DFT results

revPBE predicts that the potassium bismuth hafnium oxide KBiHf2O6 in Amm2, No. 38 (remark: doubtful) has an electron band mass of 1.20 mₑ.